Calculated properties

second transition state in the aqueous oxidation of the Si-H bond of SiH(GeH3)(OH)-H (a cluster model of SiGe) by HO2⁻, 3 further explicit waters, etchant at 1 mol/L, multistep oxidation; at this point: H-O forms, Si-H breaks, O-O breaks and H transfer; B3LYP-D4/C-PCM; interatomic distance r(Si-H) for the bond to the departing group: 1.622 Å; magnitude of the imaginary frequency ν‡: 646 cm-1
Al3Ti (titanium trialuminide) in I4/mmm, vacancy-C pair (V_Al–C_i), Al vacancy on the 4d site, D0_22 structure; r²SCAN + defect scattering theory (remark: not checked against measurements); Tr(Δρ_0)/(3c) (c → 0): 24.8 μΩ cm per at.%; residual resistivity increase per at.% of defects along [100], dilute limit: 23.9 μΩ cm per at.%; Δρ_0,c per at.% in the dilute limit: 26.7 μΩ cm per at.%
bare monoclinic-phase HfO2 (001) substrate, Si atom (in H7NSi3; bonded to 3 H and N) of reacted trisilylamine (split into H8NSi3 (on Hf and O) and H (on Hf)), 0.95 nm⁻² coverage; HSE06 ΔSCF on r²SCAN+rVV10 geometries (remark: not checked against measurements; the surface is metastable, as it has a lower form; other products may be lower); Si 2p3/2 CLS (reference: Si bonded to 3 H and N in SiH3(NSi2H6) gas): -0.73 eV
metal-insulator-metal stack of monoclinic (010) ZrO2 with (001) TiN electrodes and an additional oxygen dose of 5.5 × 10¹⁴ atoms/cm², added Al atom (bonded to 2 O at 1.71 to 1.84 Å and 2 N at 1.90 to 1.91 Å; 1.0 Å outside the electrode's outer plane) at Al on Ti's site (1.0 Å outside the electrode's outer plane) in a stack; PBEsol ΔSCF on r²SCAN geometries (remark: atoms' shifts narrowly missed their lab check; one small model of the interface; atoms move off their sites; the oxide's binding energies are probably too high); Al 2p BE (vs. E_F, calibrated to one measured line): 73.80 eV